N6Nb5Zr (R32) | r2SCAN meta-GGA | density 7.992 g/cm³ | mean distance to the nearest neighbour 2.227 Å | lattice constant a 5.161 Å | lattice constant c 17.29 Å | mean distance from the Zr site to its 6 nearest neighbours 2.278 Å